First-principles data

α-cristobalite SiO2(101) with 4.9 single silanols per nm², Ta atom (in C8H24N4O3Ta; bonded to 4 N and O, and to O of the surface) of the adsorbed product of the step O-Ta(NMe2)4* + O3 → O-Ta(NMe2)3(NMeCH2-OOOH)* (earlier: Ta(NMe2)5 binds at O-H and loses NMe2 as HNMe2), coverage 0.61 per nm²; PBEsol ΔSCF on r²SCAN+rVV10 geometries (remark: not checked against measurements; the product may have lower forms; less sure for a transition metal in a compound); Ta 4f7/2 BE shift referenced to Ta bonded to 5 N in the free pentakis(dimethylamino)tantalum molecule 1.19 eV
clean c-TaN(100) with a distorted structure, surface Ta atom (bonded to 5 N, and to Cl of the adsorbate; 0.7 Å below the adsorbate-free surface's top heavy atom; one of 2 alike) beside intact adsorbed ZrCl4, coverage 0.65 per nm²; RPBE ΔSCF on r²SCAN+rVV10 geometries (remark: its lab check passed, but had no case like this; the thin slab distorts; the surface is metastable, as it has a lower form; the slab is probably too thin, so it may be 0.4 eV off); EB(Ta 4f7/2) − EB(substrate Ta 4f7/2) 0.02 eV